DFT results

hydroxylated monoclinic ZrO2(-111), with 4.5 bridging OH per nm², C atom (bonded to 3 C) of intact adsorbed benzaldehyde, coverage 0.75 per nm² | r2SCAN+rVV10 (remark: a bond of the surface opens) | shortest bond length C-C: 1.39 Å | longest bond length C-C: 1.52 Å | height above the adsorbate-free surface's top heavy atom: 1.6 Å